First-principles data

ZnBeSi2N4 (I-4); TASK; calculated E_g^dir − E_g (TASK) 0.19 eV
YSc5N6 (C2/m, monoclinic); TASK; calculated E_g^dir − E_g (TASK) 0.80 eV
geikielite (magnesium titanate) (R-3, rhombohedral); TASK; calculated E_g^dir − E_g (TASK) 0.02 eV
calcium nitride (Ca3N2) (P-3m1, trigonal); TASK; calculated E_g^dir − E_g (TASK) 0.36 eV
alpha-copper(I) tetrachloroaluminate; TASK; calculated E_g^dir − E_g (TASK) 0.11 eV
NaLi2ScBr6 (C2); TASK; calculated E_g^dir − E_g (TASK) 0.07 eV
Ga2GeSe (I-42d, tetragonal); TASK; calculated E_g^dir − E_g (TASK) 0.00 eV
MgCd2Se3 (Imm2, orthorhombic); TASK; calculated E_g^dir − E_g (TASK) 0.00 eV
lithium scandate (LiScO2) (I41/amd, tetragonal); TASK; calculated E_g^dir − E_g (TASK) 0.00 eV
Mg4OF6 (P42/nmc, tetragonal); TASK; calculated E_g^dir − E_g (TASK) 0.04 eV
SrCu2O2 (I41/amd, tetragonal); TASK; calculated E_g^dir − E_g (TASK) 0.00 eV
GeSi2O6 (C2/c, monoclinic); TASK; calculated E_g^dir − E_g (TASK) 0.21 eV